DFT results

Compound & Symmetry & System & Method & Result \\
\hline
indium gallium zinc oxide & R3m & substitutional Fe impurity at the Ga site ($\mathrm{Fe_{Ga}}$), ordered model, neutral, 5 unpaired electrons & GGA-PBEsol & shortest Fe–O distance around Fe (×3) 1.93 Å; stretching force constant between iron and each of its 3 nearest oxygen atoms 7.2 eV/Å²; distance between Fe and its 4th closest O neighbour 1.99 Å; Fe–O stretching force constant for the 4th nearest O atom 3.9 eV/Å²; distance between Fe and its 5th closest O neighbour 2.02 Å; Fe–O stretching force constant for the 5th nearest O atom 3.5 eV/Å² \\
monoclinic HfO2 & P21/c & Fe on Hf's site, charge -1, 5 unpaired electrons & r²SCAN & distance between Fe and its 5th closest O neighbour 2.21 Å; Fe–O stretching force constant for the 5th nearest O atom -0.8 eV/Å²; distance between Fe and its 6th closest O neighbour 2.29 Å; Fe–O stretching force constant for the 6th nearest O atom -2.0 eV/Å²; distance between Fe and its 7th closest O neighbour 2.41 Å; Fe–O stretching force constant for the 7th nearest O atom -2.2 eV/Å² \\
β-gallium oxide & C2/m & substitutional Fe impurity at the Ga site ($\mathrm{Fe_{Ga}}$), octahedral Ga site, neutral, 5 unpaired electrons & GGA-PBEsol & shortest Fe–O distance around Fe (×2) 1.94 Å; stretching force constant between iron and each of its 2 nearest oxygen atoms 6.4 eV/Å²; Fe–O distance (3rd nearest O atom) 1.95 Å; Fe–O stretching force constant for the 3rd nearest O atom 5.6 eV/Å²; distance between Fe and its 4th closest O neighbour 2.07 Å; Fe–O stretching force constant for the 4th nearest O atom 2.7 eV/Å² \\